Computed values

formula, space group, functional, plasma frequency ω_p [eV], RMS Fermi velocity [×10⁵ m/s], ρ_0 × λ [×10⁻¹⁶ Ω m²], lowest free-carrier plasma energy [eV], highest plasma frequency ω_p in any direction [eV], ρ_0λ along the best axis [×10⁻¹⁶ Ω m²]
lanthanum indium silicide La4In3Si, "Pmm2, No. 25", r2SCAN, 1.90, 3.02, 44.6, 0.45, 2.92, 19.2
V2CuAl, I4/mmm, r2SCAN, 3.69, 3.72, 14.2, 3.37, 3.84, 14.0
Ba4AgAl, P4/mmm, r2SCAN+rVV10, 2.29, 3.58, 36.3, 0.60, 2.77, 24.9
intermetallic LaPd9Bi2, "P4/mmm, No. 123", r2SCAN, 2.95, 3.76, 23.5, 2.23, 3.25, 19.1
scandium tantalum carbide ScTa5C5, "C2/m, No. 12", r2SCAN, 3.53, 4.66, 20.0, 3.27, 3.80, 17.4
NiGe, P6/mmm, r2SCAN, 4.96, 4.77, 10.4, 3.97, 6.51, 6.97
La6Ga5Al, Immm, r2SCAN, 3.34, 5.43, 27.9, 3.20, 3.42, 27.4
NiZn2, Cmcm, r2SCAN, 6.34, 7.60, 10.1, 5.04, 7.77, 6.90